DFT results

[hybrid DFT (HSE06)] (100) tetragonal In5Cu surface (I4/mcm), thickness t = 10.4 Å: calculated bandgap energy = 0.00 eV
[DD-PBE0] NaMgSO4F (C2/c), neutral F vacancy, 32-atom cell: calculated largest Eg near the Fermi energy = 5.087 eV, calculated occupied-unoccupied gap = 3.897 eV, net magnetic moment of the simulation cell (spin only) = 1 Bohr magnetons, largest atomic spin magnetic moment = 0.062 Bohr magnetons
[DFT-LDA] tetragonal SnAu2Mg (P4/mmm), neutral interstitial B, vs. pure elements, 32 atoms/cell (remark: doubtful: it includes the strain energy of another functional's geometry): E_f = 2.10 eV
[DFT (r2SCAN)] MoNiB2 (Pnma), (001) surface, 8.9 Å film: near-Fermi-level density of states (DOS, window half-width ≈ 0.2 eV) = 0.339 states/eV per atom
[PET-MAD-S 1.6 (machine-learned potential)] (001) tetragonal TaSc8 surface (I4/mmm), thickness t = 6.7 Å: surface energy γ = 1.26 J/m^2
[PBEsol+DMFT] ScCu2O4 (I41/a), neutral Sc vacancy, 28-atom cell: maximum dynamically screened moment of a d shell in the paramagnetic state = 0.125 Bohr magnetons, largest instantaneous d-electron local moment = 0.838 Bohr magnetons
[PBEsol+DMFT] CaNi2RuO6 (R3), Al substituting for Ru, 1 in 4: maximum dynamically screened moment of a d shell in the paramagnetic state = 2.438 Bohr magnetons, largest instantaneous d-electron local moment = 2.742 Bohr magnetons
[hybrid DFT (HSE06)] tetragonal Ga2MnCr3 (P4mm), Sn on the Ga site (next to 6 Cr, 4 Ga and 4 Mn), on 1 of 8 sublattice sites: near-Fermi-level density of states (DOS, window half-width ≈ 0.4 eV) = 0.490 states/eV per atom